formula, case, theory, surface energy per unit area [J/m^2]
kesterite Ag₂ZnSiS₄, (110) facet, r2SCAN+rVV10, 0.74